formula & symmetry & system & functional & result \\
\hline
A15 AuTi$_{3}$ & - & hafnium-on-titanium substitution, 1 out of 24 & r²SCAN & electronic DOS in a window of about ±0.4 eV centered on the Fermi energy 0.998 states/eV per atom \\
BiRb$_{3}$F$_{6}$ & R3, no. 146 & neutral rubidium vacancy (site 1 of 3), 30-atom host supercell & r²SCAN & total spin moment m$_{s}$ of the cell 1 μ_B; largest local spin magnetic moment μ$_{spin}$ 0.182 μ_B \\
Ge$_{7}$SiC$_{4}$ & P3m1, no. 156 & neutral germanium vacancy (site 2 of 7), 36-atom host supercell & HSE & electronic DOS in a window of about ±0.4 eV centered on the Fermi energy 0.104 states/eV per atom \\
CoFe & P-3m1 & Au substituting for Co (site 2 of 3), 1 in 18 & r2SCAN+rVV10 & electronic DOS in a window of about ±0.4 eV centered on the Fermi energy 0.451 states/eV per atom; DOS spin polarization near E$_{F}$ -47.00 %; total spin moment m$_{s}$ of the cell 83.36 μ_B; largest local spin magnetic moment μ$_{spin}$ 3.064 μ_B \\